With r²SCAN, we obtain for Sn3Si2C3 in Fmm2 (remark: without LO-TO splitting) a highest zone-center phonon frequency of 948 cm⁻¹. With PBEsol, we obtain for ScAl3O6 in P-6m2 a lowest optical phonon at the zone centre (negative if imaginary) of -153.6 cm⁻¹, a mean electronic relative permittivity of 3.750, a long-wavelength refractive index (mean over directions) of 1.937 and a birefringence (extraordinary less ordinary index) of -0.044.